Calculated properties

Task: estimate the DFT-PBEsol result for the band of the wag of NH2 bonded to two Hf (mixed with the Mo-O stretch of O bonded to Hf and Mo; one mode per cell) at the reacting site after the step N-H* + MoO2Cl2 → N-MoO2Cl* + HCl on aminated monoclinic HfO$_{2}$(001) with 3.8 bridging NH$_{2}$ and 3.8 bridging OH per nm² (computational cell 1.1 nm² in area) (remark: not checked against measurements; the product may have lower forms).
Answer: IR intensity per cell with the field normal to the surface 14 km/mol

Q: What does r2SCAN+rVV10 give for the band of the rock of CH3 bonded to N (mixed with the antisymmetric deformation of CH3 bonded to N; the highest in wavenumber of 3 such; 3 modes per cell) at the reacting site after the step O-H* + Hf(NMe2)4 → O-Hf(NMe2)3* + HNMe2 on β-Si$_{3}$N$_{4}$(0001) with OH and NH coverages of 6.0 and 6.0 nm⁻² (computational cell 1.5 nm² in area) (remark: not checked against measurements; the product may have lower forms)?
A: The IR intensity per cell with the field normal to the surface is 12 km/mol.

Task: estimate the DFT-PBEsol result for the band of the bend of CH bonded to two C, Mo and Pt (mixed with the rock of CH3 bonded to C; bend of CH bonded to two C and three Mo; one mode per cell) at the reacting site after the step Pt(MeCp)Me3 → Pt(MeCp)Me2* + Me* on clean Mo(110) (computational cell 1.1 nm² in area) (remark: not checked against measurements; other bonds also changed, which the equation doesn't show; the product may have lower forms).
Answer: IR intensity per cell with the field normal to the surface 2.5 km/mol

Q: What does DFT-PBEsol give for the band of the Al-O stretch of O bonded to Al, C and Ru (one mode per cell) at the reacting site after the step AlMe2(OiPr) → AlMe(OiPr)* + Me* on clean Ru(0001) (computational cell 1.0 nm² in area) (remark: not checked against measurements; the product may have lower forms)?
A: The IR intensity per cell with the field normal to the surface is 2.6 km/mol.

Task: estimate the r2SCAN+rVV10 result for the band of the bend of OH bonded to Al and Si (one mode per cell) at the reacting site after the step O-SiMe3* + Al2Me6 → O-Al2Me5* + SiMe4 (earlier: SiMe3(NMe2) binds at O-H and loses NMe2 as HNMe2) on (101) surface of α-cristobalite SiO$_{2}$ with 4.9 Q³ silanols/nm² (computational cell 1.6 nm² in area) (remark: not checked against measurements; the product may have lower forms).
Answer: IR intensity per cell with the field normal to the surface 98 km/mol

Task: estimate the DFT-PBEsol result for the band of the C-C stretch of CH bonded to two C (mixed with the bend of CH bonded to two C; the highest in wavenumber of 4 such; 2 modes per cell) at the reacting site after the step Si-H* + SiPh(OMe)3 → Si-SiPh(OMe)2* + MeOH on Si(100)-(2×1), with one H on each dimer atom (1.2 nm² cell) (remark: not checked against measurements; the product may have lower forms; rough, from few k-points).
Answer: I$_{IR}$ per cell (in-plane, x + y) 2.5 km/mol

Task: estimate the DFT-PBEsol result for the band of the In-O stretch of O bonded to Ga, In and Sn (mixed with the Sn-O stretch of O bonded to Ga, In and Sn; one mode per cell) at the reacting site before the step O-SnMe3* + H2O → O-SnMe2(OH)* + CH4 (earlier: SnMe4 binds at O-H and loses Me as CH4) on amorphous InGaZnO$_{4}$ surface carrying 6.9 × 10¹⁴ OH/cm² (computational cell 1.2 nm² in area) (remark: not checked against measurements; one small patch, and a learned potential made the glass; rough, from few k-points).
Answer: I$_{IR}$ per cell (in-plane, x + y) 300 km/mol

Task: estimate the DFT-PBEsol result for the band of the bend of OH bonded to two Al (mixed with the Mo-F stretch of F bonded to Mo; the 4th highest in wavenumber of 4 such; one mode per cell) at the reacting site before the step O-H* + O-MoF5* → (O)2MoF4* + HF (earlier: MoF6 binds at O-H and loses F as HF) on (0001)-oriented α-Al$_{2}$O$_{3}$ with a hydroxylated surface (15.3 bridging OH sites/nm²) (computational cell 1.4 nm² in area) (remark: not checked against measurements; less sure, as it couples to atoms that were held).
Answer: IR intensity per cell with the field normal to the surface 0.5 km/mol

Q: What does DFT-PBEsol give for the band of the symmetric B-H stretch of BH2 bonded to two Ge (one mode per cell) at the reacting site after the step B2H6(g) → BH3* + BH3(g) (at two bonded surface atoms (bare Ge and bare Ge)) on otherwise H-terminated Ge(110) (computational cell 1.4 nm² in area) (remark: not checked against measurements; the product may have lower forms)?
A: The IR intensity per cell with the field normal to the surface is 12 km/mol.

Q: What does rev-vdW-DF2 give for the band of the C-H stretch of CH bonded to two C and Ru (5 modes per cell) at the reacting site after the step RuCp2 → Ru(C5H5)* + C5H5* on clean Ta(110) (computational cell 1.2 nm² in area) (remark: not checked against measurements; the product may have lower forms)?
A: The IR intensity per cell with the field normal to the surface is 1.8 km/mol.

Q: What does rev-vdW-DF2 give for the band of the bend of OH bonded to three La (the higher in wavenumber of 2 such; one mode per cell) at the reacting site before the step O-H* + SiMe3(NMe2) → O-SiMe3* + HNMe2 on La$_{2}$O$_{3}$(0001) (hexagonal, hydroxylated, 10.0 OH/nm²) (computational cell 1.2 nm² in area) (remark: not checked against measurements; one of several forms of this termination)?
A: The IR intensity per cell with the field normal to the surface is 0.5 km/mol.

Task: estimate the r2SCAN+rVV10 result for the band of the S-H stretch of weakly hydrogen-bonded SH2 bonded to Zn (the highest in wavenumber of 4 such; one mode per cell) on zinc-blende ZnS(110), with one H2S for each top Zn, a third of them split into SH and H (1.2 nm² cell) (remark: not checked against measurements).
Answer: IR intensity per cell with the field normal to the surface 14 km/mol